First-principles data

[r2SCAN+U] triclinic Cr1 O3 V1 (space group P1): electron density of states mass = 11 m_e, effective density of conduction states at 300 K = 9.6e+20 per cm³, distance to the next conduction band of its spin = 0.02 eV, hole mass = 9.6 m_e, hole density of states mass = 7.6 m_e, effective density of valence states at 300 K = 5.3e+20 per cm³